interstitial F at the coincidence interface of B20 CoSi(001) with Ti(0001) (one solute atom per 1.15 nm², matched at 6:15 surface cells, rotated by 0°, Ti strained by 3.4% and -0.5%) was studied in r2SCAN meta-GGA (remark: not checked against measurements; an idealized interface, with no sites tried inside the Ti; the partner has distorted; r2SCAN probably overstates its magnetism; a lower, rearranged form isn't counted; may not be fully relaxed; the host has moments that may be an artifact; the interface was relaxed in a higher electronic state; the conductor would break within itself first), where its free-surface segregation energy from an interstitial site in bulk CoSi (negative if bound) (solute on the Ti fracture surface) equals -8.31 eV.